Calculated properties

1. Ni2Si (Pnma), dissolved Ca, rich limits set by the pure elements or spontaneous vacancies, ignoring other compounds: DFT-r2SCAN (remark: this method missed its lab check; this route is in doubt) equilibrium activation energy of diffusion by Ni vacancies, from its most stable site (Ni-rich) 3.88 eV, equilibrium activation energy of diffusion by Ni vacancies, from its most stable site (Si-rich) 1.58 eV
2. cubic MgZn<sub>7</sub>Se<sub>8</sub> (F-43m), Re-for-Mg substitution (Re<sub>Mg</sub>), an ordered alloy: r2SCAN with HSE06 band edges (remark: spin-orbit coupling matters here, and is left out; less sure for a partly filled d or f shell; a charge may not be stable; the host's gap may be too narrow) transition level above valence band (+3/+2) 0.20 eV, transition level below conduction band (+3/+2) 2.29 eV